Relaxed structures from a DFT study of randomly placed W atoms on Ir sites in Ir (Fm-3m); 5.8 per 100 lattice sites

They can include metastable forms, forms that only their symmetry keeps from distorting, and reference structures, such as a clean host or a free molecule. Many lattices were held, and may come from another functional. Learned potentials proposed many of the starting structures, and made any amorphous part.

A periodic cell (196 Ir and 12 W atoms), relaxed in PBEsol with the lattice free:
208
Lattice="3.8452 -9.599 9.6051 3.8383 -7.6802 -11.5241 13.4425 5.7578 0.0046" pbc="T T T"
Ir 5.732 -7.68 -9.614
Ir 7.684 -5.751 -9.597
Ir 11.533 -5.761 -9.583
Ir 9.56 -3.784 -9.574
Ir 13.428 -3.83 -9.607
Ir 17.278 -3.849 -9.597
Ir 15.353 -1.934 -9.609
Ir 5.762 -9.584 -7.669
Ir 9.61 -9.593 -7.698
Ir 3.838 -7.698 -7.658
Ir 7.676 -7.663 -7.675
Ir 11.525 -7.706 -7.671
Ir 9.603 -5.763 -7.682
Ir 13.455 -5.801 -7.66
Ir 17.285 -5.761 -7.685
Ir 5.771 -5.738 -7.713
Ir 15.341 -3.867 -7.712
Ir 11.511 -3.837 -7.688
Ir 13.442 -1.921 -7.676
Ir 15.359 -0.006 -7.673
W 7.647 -3.897 -7.643
Ir 5.751 -11.514 -5.755
Ir 9.607 -11.522 -5.758
Ir 7.689 -9.596 -5.763
Ir 11.524 -9.634 -5.765
W 9.596 -7.663 -5.752
Ir 13.448 -7.687 -5.756
Ir 17.303 -7.651 -5.767
Ir 7.68 -5.784 -5.771
Ir 11.512 -5.773 -5.77
Ir 5.747 -3.814 -5.762
Ir 9.591 -3.836 -5.789
Ir 13.459 -3.83 -5.76
Ir 7.698 -1.934 -5.8
Ir 11.532 -1.941 -5.769
Ir 5.754 -7.696 -5.742
Ir 3.836 -5.762 -5.743
Ir 15.367 -5.764 -5.747
Ir 1.943 -3.851 -5.727
Ir 17.297 -3.843 -5.747
Ir 15.357 -1.907 -5.748
Ir 13.449 -0.001 -5.75
Ir 15.381 -11.534 -3.866
Ir 9.603 -9.594 -3.86
Ir 11.498 -7.663 -3.879
Ir 19.215 -7.695 -3.852
Ir 5.781 -5.753 -3.86
Ir 15.36 -3.848 -3.86
Ir 11.509 -0.008 -3.857
Ir 9.621 -13.456 -3.843
Ir 7.638 -11.5 -3.849
Ir 11.539 -11.515 -3.845
W 5.762 -9.615 -3.834
Ir 13.445 -9.605 -3.843
Ir 17.279 -9.61 -3.818
Ir 3.84 -7.676 -3.841
Ir 7.679 -7.699 -3.83
Ir 15.349 -7.702 -3.836
Ir 9.608 -5.77 -3.837
Ir 13.443 -5.76 -3.839
Ir 17.294 -5.754 -3.828
Ir 3.818 -3.852 -3.816
Ir 11.52 -3.861 -3.82
Ir 7.678 -3.827 -3.832
Ir 5.771 -1.901 -3.813
Ir 9.596 -1.926 -3.829
Ir 13.469 -1.909 -3.819
Ir 7.682 0.007 -3.815
W 15.354 0.012 -3.837
Ir 13.455 1.902 -3.838
Ir 9.599 -15.357 -1.915
Ir 7.679 -13.425 -1.934
Ir 11.527 -13.437 -1.911
Ir 15.383 -13.428 -1.921
Ir 5.76 -11.513 -1.928
Ir 9.585 -11.533 -1.882
Ir 13.43 -11.525 -1.903
W 17.314 -11.528 -1.914
Ir 7.675 -9.6 -1.933
Ir 11.526 -9.6 -1.917
Ir 15.362 -9.601 -1.913
Ir 19.187 -9.606 -1.912
Ir 5.74 -7.682 -1.916
Ir 9.606 -7.686 -1.917
Ir 17.273 -7.686 -1.905
Ir 13.462 -7.645 -1.879
Ir 3.801 -5.78 -1.921
Ir 7.672 -5.761 -1.926
Ir 11.539 -5.783 -1.919
Ir 15.372 -5.762 -1.907
Ir 1.921 -3.869 -1.92
Ir 5.768 -3.835 -1.923
Ir 9.59 -3.811 -1.909
Ir 13.446 -3.84 -1.916
Ir 17.29 -3.838 -1.922
Ir 3.837 -1.927 -1.916
W 7.684 -1.924 -1.922
Ir 11.532 -1.915 -1.927
Ir 15.363 -1.903 -1.912
Ir 5.767 0.003 -1.916
Ir 9.603 -0.01 -1.924
Ir 13.46 -0.005 -1.915
Ir 11.548 1.937 -1.921
Ir 13.442 3.834 -1.918
W 11.487 -11.495 -0.062
Ir 7.662 -15.377 0.008
Ir 9.632 -13.424 0.01
Ir 7.678 -11.518 0.005
Ir 15.362 -11.521 -0.006
Ir 5.79 -9.597 -0.003
Ir 9.633 -9.599 0.022
Ir 13.446 -9.619 -0.002
Ir 17.279 -9.597 0.01
Ir 3.833 -7.676 -0.001
Ir 7.661 -7.67 -0.024
Ir 11.52 -7.677 0.014
W 15.38 -7.666 -0.003
Ir 19.216 -7.697 0.023
Ir 9.599 -5.763 -0.003
Ir 13.453 -5.771 0.015
Ir 17.277 -5.776 0.003
Ir 5.776 -5.741 0.025
Ir 3.816 -3.854 -0.018
Ir 15.35 -3.856 0.034
Ir 7.681 -3.829 -0.012
Ir 11.508 -3.842 -0.012
Ir 1.922 -1.905 0.014
Ir 5.787 -1.905 -0.011
Ir 9.601 -1.92 -0.002
Ir 13.446 -1.913 0.003
Ir 3.84 -0.021 -0.01
Ir 7.686 0.014 -0.029
Ir 11.507 -0.001 0.019
W 15.361 0 0.005
Ir 5.744 1.886 0.02
Ir 9.604 1.92 -0.006
Ir 13.473 1.889 0.002
Ir 11.504 3.862 0.001
Ir 7.679 -13.446 1.922
Ir 5.774 -11.499 1.899
Ir 9.633 -11.532 1.922
Ir 7.676 -9.574 1.922
Ir 11.543 -9.638 1.917
Ir 15.348 -9.589 1.901
Ir 5.758 -7.679 1.926
Ir 9.594 -7.677 1.916
Ir 13.452 -7.679 1.914
Ir 17.302 -7.653 1.935
Ir 3.838 -5.762 1.902
Ir 11.52 -5.759 1.926
Ir 15.368 -5.781 1.92
Ir 5.77 -3.854 1.917
Ir 1.929 -3.845 1.914
Ir 9.59 -3.839 1.933
Ir 13.453 -3.845 1.917
Ir 17.284 -3.844 1.923
Ir 3.827 -1.913 1.942
Ir 7.689 -1.925 1.937
Ir 11.536 -1.923 1.943
Ir 15.36 -1.915 1.904
Ir 5.765 -0.001 1.918
Ir 9.615 0.009 1.894
Ir 13.454 -0.005 1.914
Ir 11.525 1.917 1.912
W 13.501 -11.498 1.973
Ir 7.684 -5.769 1.958
Ir 7.665 -11.513 3.839
Ir 5.764 -9.597 3.833
Ir 9.615 -9.602 3.843
Ir 13.443 -9.604 3.835
Ir 3.821 -7.694 3.831
Ir 15.37 -7.68 3.849
Ir 17.284 -5.766 3.847
Ir 3.841 -3.844 3.842
W 7.638 -3.84 3.796
Ir 11.517 -3.84 3.848
Ir 13.437 -1.914 3.849
Ir 15.373 -0.015 3.823
Ir 7.692 -7.679 3.853
Ir 11.523 -7.665 3.854
Ir 5.782 -5.754 3.87
Ir 13.445 -5.768 3.85
Ir 9.59 -5.717 3.857
Ir 15.36 -3.843 3.877
Ir 9.593 -1.964 3.86
Ir 11.524 0.008 3.866
Ir 5.768 -11.498 5.75
Ir 7.69 -9.594 5.758
Ir 5.745 -7.693 5.76
Ir 9.609 -7.682 5.763
Ir 13.468 -7.698 5.767
Ir 3.845 -5.76 5.759
Ir 11.515 -5.756 5.765
Ir 7.694 -5.718 5.757
Ir 15.352 -5.739 5.775
W 9.634 -3.853 5.8
Ir 13.446 -3.836 5.757
Ir 17.303 -3.844 5.751
Ir 11.519 -1.932 5.773
Ir 15.358 -1.92 5.762
Ir 5.759 -9.612 7.682
Ir 3.846 -7.674 7.689
Ir 7.671 -7.694 7.679
Ir 11.529 -7.665 7.687
Ir 9.602 -5.761 7.682
Ir 13.45 -5.752 7.703
Ir 15.356 -3.832 7.705
Ir 3.85 -9.596 9.603

A periodic cell (196 Ir and 12 W atoms), relaxed in PBEsol with the lattice free:
208
Lattice="3.8416 -7.6811 -11.5205 -11.5273 3.8414 -7.6818 7.6839 11.522 -3.8403" pbc="T T T"
Ir -3.839 1.895 -21.101
Ir -1.93 3.855 -21.119
Ir -0.003 5.727 -21.094
Ir -5.769 -1.903 -19.237
Ir -3.827 -0.017 -19.203
Ir -1.936 1.961 -19.195
W -3.88 3.841 -19.245
Ir -0.01 3.842 -19.183
Ir -1.924 5.727 -19.179
Ir 1.921 5.766 -19.205
Ir 0.018 7.708 -19.19
Ir -5.761 -3.857 -17.274
Ir -7.68 -1.917 -17.286
Ir -3.813 -1.889 -17.275
Ir -5.78 -0.01 -17.273
Ir -1.894 0.006 -17.268
Ir -0.008 1.929 -17.283
Ir 3.825 1.939 -17.267
Ir -3.833 1.952 -17.29
Ir 5.771 3.806 -17.275
Ir 1.929 3.854 -17.279
Ir -3.842 5.714 -17.296
Ir -0.01 5.756 -17.282
Ir 3.844 5.756 -17.284
Ir -1.912 7.693 -17.281
Ir 1.936 7.71 -17.276
W 0.003 9.598 -17.295
Ir -1.911 11.508 -17.283
W -1.884 3.841 -17.244
Ir -3.846 -3.843 -15.364
W 0.005 -3.839 -15.356
Ir -5.767 -1.92 -15.363
Ir -1.911 -1.933 -15.361
Ir 1.901 -1.95 -15.353
Ir -3.863 0.01 -15.359
Ir -0.011 0.003 -15.369
Ir 3.855 0.013 -15.381
Ir -5.762 1.926 -15.362
Ir -1.92 1.925 -15.374
Ir 1.913 1.917 -15.355
Ir -3.816 3.842 -15.356
Ir -0.006 3.847 -15.371
Ir 7.667 3.798 -15.376
Ir 3.853 3.855 -15.376
Ir -1.922 5.764 -15.378
Ir 1.896 5.784 -15.357
Ir 5.765 5.762 -15.366
Ir -3.835 7.688 -15.358
Ir 0 7.696 -15.372
Ir -1.906 9.603 -15.375
Ir 1.903 9.609 -15.369
Ir -7.684 -0.024 -15.341
W 5.714 1.915 -15.32
Ir 3.82 7.683 -15.341
Ir -0.012 -5.757 -13.456
Ir -1.919 -3.847 -13.456
Ir -3.814 1.928 -13.461
Ir 5.76 3.829 -13.453
Ir 9.606 3.849 -13.454
Ir -5.738 7.706 -13.461
Ir 1.918 -3.856 -13.441
Ir -3.839 -1.919 -13.439
Ir -0.012 -1.92 -13.446
Ir 3.827 -1.918 -13.426
Ir -5.755 -0.021 -13.435
Ir -1.921 -0.021 -13.417
Ir 1.909 0.01 -13.429
Ir 5.765 -0.011 -13.428
Ir -7.697 1.931 -13.444
Ir 0.005 1.922 -13.438
Ir 3.837 1.911 -13.44
Ir 7.682 1.938 -13.423
Ir -5.776 3.844 -13.428
Ir -1.922 3.84 -13.438
Ir 1.937 3.839 -13.427
Ir -0.008 5.748 -13.428
Ir -3.828 5.75 -13.445
Ir 3.839 5.757 -13.442
Ir 7.639 5.765 -13.43
Ir -1.921 7.703 -13.43
Ir 1.916 7.687 -13.441
Ir 5.76 7.682 -13.445
Ir -3.846 9.577 -13.429
Ir 0.003 9.601 -13.438
Ir 3.864 9.588 -13.422
Ir -1.918 11.52 -13.434
Ir 3.841 -7.672 -11.524
Ir 1.941 -5.747 -11.517
Ir -0.015 -3.863 -11.521
Ir 3.853 -3.871 -11.541
Ir -1.922 -1.928 -11.518
Ir 1.933 -1.91 -11.519
Ir 5.757 -1.941 -11.498
Ir -7.691 0.006 -11.522
Ir -3.846 -0.006 -11.518
Ir -0.004 0.013 -11.498
W 3.837 -0.006 -11.495
Ir -9.609 1.925 -11.524
Ir -5.775 1.915 -11.514
Ir -1.925 1.919 -11.521
Ir 1.917 1.912 -11.499
Ir 5.762 1.899 -11.528
Ir -7.686 3.841 -11.527
Ir -3.848 3.84 -11.526
Ir -0.024 3.856 -11.527
Ir 3.822 3.855 -11.514
Ir 7.702 3.852 -11.521
Ir -5.77 5.761 -11.522
Ir -1.928 5.767 -11.525
Ir 1.916 5.76 -11.521
Ir 5.763 5.766 -11.499
Ir 9.616 5.75 -11.516
Ir -3.851 7.678 -11.515
Ir 0.007 7.679 -11.53
Ir 3.837 7.682 -11.514
Ir 7.691 7.683 -11.528
Ir -5.767 9.593 -11.525
Ir -1.917 9.604 -11.524
Ir 1.915 9.604 -11.519
Ir -3.832 11.52 -11.538
Ir 0 11.54 -11.534
Ir -1.915 13.449 -11.537
Ir 1.909 -3.855 -9.606
Ir 0.011 -1.923 -9.606
Ir 3.844 -1.878 -9.604
Ir -5.789 0.014 -9.604
Ir -1.938 0.001 -9.619
Ir 1.927 0 -9.611
Ir 5.782 0.012 -9.639
W -7.665 1.923 -9.597
Ir -3.843 1.912 -9.597
Ir -0.002 1.926 -9.597
Ir 3.844 1.898 -9.624
Ir -9.608 3.841 -9.609
Ir -5.744 3.812 -9.592
Ir -1.929 3.839 -9.596
Ir 5.754 3.844 -9.601
Ir 1.916 3.861 -9.608
Ir 3.843 5.738 -9.617
Ir -7.697 5.764 -9.594
Ir -3.836 5.775 -9.593
Ir -0.021 5.769 -9.616
Ir 7.699 5.761 -9.61
Ir -5.76 7.668 -9.618
Ir -1.928 7.683 -9.607
Ir 1.929 7.673 -9.593
Ir 5.752 7.664 -9.598
Ir -3.837 9.614 -9.587
Ir -0.012 9.573 -9.598
Ir 3.844 9.624 -9.619
Ir -1.905 11.523 -9.624
Ir 1.916 11.525 -9.597
Ir 0.004 13.448 -9.602
Ir -1.922 -1.92 -7.681
Ir 1.923 -1.908 -7.666
Ir -3.847 -0.014 -7.695
Ir -5.776 1.922 -7.69
Ir -1.921 1.919 -7.682
Ir 1.915 1.919 -7.665
Ir 5.767 1.921 -7.689
Ir -7.7 3.83 -7.716
Ir -3.846 3.845 -7.688
Ir 0.014 3.839 -7.698
Ir 3.844 3.864 -7.653
Ir -5.769 5.761 -7.678
Ir -1.917 5.764 -7.68
Ir 1.93 5.753 -7.672
Ir 5.76 5.767 -7.673
Ir -3.829 7.69 -7.692
Ir 0.004 7.681 -7.677
Ir 3.84 7.672 -7.654
Ir 7.684 7.689 -7.677
Ir -1.937 9.603 -7.697
Ir 1.937 9.608 -7.681
Ir 5.757 9.603 -7.672
Ir -0.016 11.498 -7.691
Ir 3.846 11.511 -7.674
Ir -0.006 0.007 -7.649
Ir 3.824 0.001 -7.646
Ir -0.007 -1.918 -5.799
Ir -1.925 0.006 -5.762
W 1.922 -0.009 -5.783
Ir -0.006 1.9 -5.751
Ir 3.842 1.924 -5.787
Ir -3.837 1.95 -5.768
Ir -5.76 3.846 -5.752
Ir -1.955 3.854 -5.767
Ir 1.916 3.867 -5.759
Ir -3.844 5.75 -5.752
Ir -0.019 5.756 -5.767
W 3.837 5.765 -5.763
Ir -1.903 7.662 -5.752
Ir 1.944 7.733 -5.768
Ir 5.744 7.677 -5.753
W 3.861 9.589 -5.791
Ir 7.7 9.615 -5.763
Ir 5.756 11.537 -5.746
Ir -5.751 1.94 -3.863
Ir 3.836 3.831 -3.865
Ir 1.915 5.757 -3.852
Ir 3.849 7.712 -3.87
Ir 0.015 -0.012 -3.845
Ir -1.923 1.924 -3.847
Ir 1.919 1.93 -3.822
Ir 0.018 3.821 -3.81
Ir 5.763 9.602 -3.848
W -0.041 1.907 -1.922
W 1.957 3.887 -1.923

A periodic cell (196 Ir and 12 W atoms), relaxed in PBEsol with the lattice free:
208
Lattice="-0.0012 11.5156 -7.6794 -0.0008 -7.6791 -11.5221 -15.3738 0.0006 -0.0015" pbc="T T T"
Ir -3.814 3.842 -19.189
Ir -15.367 1.919 -17.286
Ir -11.539 1.915 -17.271
Ir -7.696 1.931 -17.295
Ir -3.836 1.913 -17.283
Ir -13.446 3.835 -17.259
Ir -9.615 3.848 -17.289
Ir -5.771 3.846 -17.261
Ir -1.921 3.85 -17.283
Ir -15.342 0.021 -15.361
Ir -11.535 -0.009 -15.371
Ir -7.723 -0.035 -15.358
Ir -3.847 0.01 -15.358
W -13.474 1.928 -15.369
Ir -5.751 1.922 -15.359
Ir -15.373 3.816 -15.378
Ir -11.55 3.822 -15.383
Ir -7.666 3.839 -15.379
Ir -3.839 3.849 -15.379
Ir -9.606 5.77 -15.352
Ir -1.936 5.768 -15.36
Ir -9.62 1.887 -15.342
Ir -1.907 1.88 -15.349
Ir -13.452 5.766 -15.333
W -5.762 5.764 -15.333
Ir -13.444 -3.829 -13.451
Ir -9.604 -3.814 -13.452
Ir -11.525 -1.921 -13.459
Ir -3.844 -1.937 -13.455
Ir -13.444 0.011 -13.454
Ir -5.778 -0.005 -13.465
Ir -1.904 3.836 -13.459
Ir -3.849 5.736 -13.453
Ir -1.932 7.658 -13.455
Ir -5.777 -3.834 -13.441
Ir -1.934 -3.844 -13.444
W -7.643 -1.918 -13.406
Ir 0 -1.926 -13.44
Ir -9.606 -0.04 -13.445
Ir -1.925 -0.007 -13.44
Ir -15.36 1.921 -13.448
Ir -11.549 1.931 -13.443
Ir -7.691 1.927 -13.431
Ir -3.822 1.94 -13.433
Ir -13.445 3.831 -13.44
Ir -9.613 3.832 -13.425
Ir -5.772 3.838 -13.445
Ir -11.545 5.728 -13.435
Ir -15.371 5.751 -13.446
Ir -7.679 5.76 -13.449
Ir -13.452 7.677 -13.434
W -7.727 3.841 -11.557
Ir -11.535 -7.668 -11.52
Ir -7.689 -7.659 -11.527
Ir -0.032 -7.663 -11.531
W -9.629 -5.769 -11.521
Ir -5.758 -5.757 -11.535
Ir -13.455 -5.743 -11.544
W -1.914 -5.734 -11.486
Ir -15.368 -3.848 -11.513
Ir -11.523 -3.848 -11.527
Ir -7.705 -3.845 -11.505
Ir -3.839 -3.841 -11.519
Ir -13.469 -1.901 -11.499
Ir -9.599 -1.905 -11.527
Ir -5.773 -1.874 -11.542
Ir -1.926 -1.915 -11.529
Ir -11.551 -0.029 -11.526
Ir -7.673 -0.018 -11.527
Ir -3.831 0.002 -11.504
Ir -0.014 -0.015 -11.527
Ir -13.438 1.925 -11.521
Ir -9.598 1.938 -11.501
Ir -5.778 1.935 -11.5
Ir -1.935 1.919 -11.502
W -11.532 3.842 -11.513
Ir -3.852 3.842 -11.509
Ir -0.004 3.836 -11.521
Ir -9.629 5.739 -11.517
Ir -5.783 5.723 -11.502
Ir -13.44 5.757 -11.512
Ir -1.902 5.759 -11.505
Ir -11.547 7.707 -11.526
Ir -7.667 7.699 -11.536
Ir -3.834 7.681 -11.526
Ir -0.016 7.694 -11.525
Ir -11.52 -5.756 -9.608
Ir -7.683 -5.781 -9.6
Ir -3.859 -5.754 -9.609
Ir -0.001 -5.767 -9.614
Ir -1.922 -3.854 -9.614
Ir -13.458 -3.846 -9.605
Ir -9.607 -3.849 -9.614
Ir -5.765 -3.849 -9.6
Ir -11.56 -1.92 -9.606
Ir -7.692 -1.912 -9.603
Ir -3.81 -1.919 -9.596
Ir -0.006 -1.925 -9.591
Ir -13.461 0.009 -9.6
Ir -9.626 -0.011 -9.6
Ir -5.769 0 -9.592
Ir -1.899 -0.014 -9.594
Ir -15.372 1.923 -9.608
Ir -11.53 1.919 -9.62
Ir -3.858 1.919 -9.602
Ir -7.674 1.99 -9.609
Ir -13.435 3.834 -9.62
Ir -9.619 3.843 -9.624
W -5.725 3.836 -9.566
Ir -1.917 3.836 -9.597
Ir -11.526 5.749 -9.614
Ir -7.679 5.705 -9.598
Ir -3.855 5.763 -9.607
Ir -0.006 5.76 -9.604
Ir -13.439 7.658 -9.601
Ir -9.626 7.69 -9.606
Ir -5.789 7.653 -9.615
Ir -1.902 7.688 -9.598
Ir -11.548 9.597 -9.58
Ir -7.687 9.592 -9.599
Ir -3.821 9.608 -9.585
Ir -0.004 9.61 -9.591
Ir -11.526 -3.831 -7.704
Ir -7.692 -3.829 -7.701
Ir -3.855 -3.849 -7.679
Ir -0.001 -3.846 -7.677
Ir -13.454 -1.928 -7.685
Ir -9.611 -1.896 -7.655
Ir -5.774 -1.928 -7.685
Ir -1.902 -1.894 -7.658
Ir -15.372 0.011 -7.675
Ir -11.53 -0.011 -7.67
Ir -7.684 -0.013 -7.664
Ir -3.846 -0.015 -7.691
Ir -13.45 1.918 -7.682
Ir -9.613 1.903 -7.701
Ir -5.765 1.919 -7.684
Ir -1.923 1.919 -7.672
Ir -11.544 3.837 -7.664
Ir -7.677 3.835 -7.676
Ir -3.85 3.833 -7.696
Ir -0.003 3.836 -7.685
Ir -13.467 5.743 -7.718
Ir -9.611 5.759 -7.69
Ir -5.75 5.753 -7.702
Ir -1.921 5.769 -7.679
Ir -15.371 7.677 -7.674
Ir -11.532 7.691 -7.665
Ir -7.692 7.683 -7.669
Ir -3.843 7.691 -7.7
Ir -5.762 9.55 -7.695
Ir -13.461 9.569 -7.683
Ir -9.597 9.616 -7.71
Ir -1.935 9.607 -7.7
Ir -9.597 -3.838 -5.764
Ir -5.766 -3.822 -5.777
Ir -15.37 -1.919 -5.765
Ir -11.536 -1.924 -5.764
W -7.693 -1.924 -5.768
Ir -3.839 -1.918 -5.765
Ir -13.433 -0.005 -5.779
Ir -9.6 -0.005 -5.757
Ir -5.786 -0.037 -5.761
Ir -1.929 0.009 -5.76
Ir -11.547 1.934 -5.759
Ir -7.682 1.914 -5.767
Ir -0.003 1.917 -5.76
Ir -13.46 3.843 -5.763
Ir -3.839 5.748 -5.767
Ir -15.37 5.757 -5.758
Ir -11.527 5.759 -5.757
Ir -7.694 5.755 -5.762
Ir -13.453 7.69 -5.755
Ir -9.61 7.669 -5.753
Ir -3.827 1.949 -5.747
Ir -9.619 3.841 -5.739
Ir -5.758 3.84 -5.738
Ir -1.916 3.855 -5.748
Ir -5.766 7.692 -5.741
Ir -1.919 7.66 -5.747
Ir -9.598 -1.944 -3.873
Ir -13.48 1.901 -3.868
Ir -5.737 1.915 -3.869
W -3.841 3.843 -3.85
Ir -1.952 5.745 -3.851
W -9.635 5.754 -3.888
Ir -13.454 -1.913 -3.837
Ir -5.774 -1.905 -3.826
Ir -1.928 -1.903 -3.835
Ir -15.369 -0.012 -3.823
Ir -11.531 0.005 -3.837
Ir -7.705 -0.024 -3.847
Ir -3.842 -0.007 -3.828
Ir -9.601 1.912 -3.843
Ir -1.923 1.923 -3.839
Ir -15.367 3.838 -3.837
Ir -11.519 3.84 -3.837
Ir -7.704 3.874 -3.832
Ir -13.462 5.753 -3.837
Ir -5.759 5.752 -3.835
W -1.92 -0.031 -1.961
Ir -13.454 0 -1.91
Ir -9.609 0.019 -1.916
Ir -5.768 0.01 -1.921
Ir -11.529 1.914 -1.909
Ir -7.693 1.939 -1.894
Ir -3.812 1.888 -1.912
Ir -0.045 1.912 -1.902
